First-principles data

[PBEsol] Mn3Pt in P63/mmc: heat of formation = -0.2 eV/atom
[rVV10] TiZr3S5Se3 in P3m1: heat of formation = -1.5 eV/atom
[r2SCAN] tetragonal Pd2PtZr in P4/mmm, No. 123: heat of formation = -0.9 eV/atom
[MACE-MPA-0 (machine-learned potential)] monoclinic Na3K3O2S in Cm, No. 8: heat of formation = -1.1 eV/atom